| compound | symmetry | system | functional | remark | theoretical electronic band gap [eV] |
|---|---|---|---|---|---|
| half-Heusler ZrPdPb | F-43m | - | QSGW | - | 0.6 |
| GePt2S4Se2 | P3m1 | lattice parameters set to SnPt2S4Se2 values | LDA | - | 0.0 |
| La2NiZrO6 | R-3 | - | PBEsol+DMFT | not the ground state | 4.1 |
| NbLaCa2O6 | C2/m | - | evGW@r²SCAN | - | 5.3 |
| Ni2PdRhSi2 | P4mm | lattice parameters set to RhPdNi2Ge2 values | BEEF-vdW | - | 0.0 |
| C3H6N6O5 | P21/c | at 6 GPa | TM | - | 1.9 |
| MgPbS2 | I-42d | - | HSE06 | - | 1.8 |
| IrCr8 | I4/mmm | +1.5% uniaxial deformation along [001] | MVS | - | 0.0 |
| GaRhCr | P3m1 | - | PBEsol+DMFT | - | 0.0 |
| C8H32N4O16P4 | I-4 | under 2 GPa | HSE06+D3(BJ) | - | 7.6 |
| Ir2NbTiY | I-4m2 | - | TM | - | 0.0 |
| Ni4Hf5Ge | P4/mmm | - | HISS | - | 0.0 |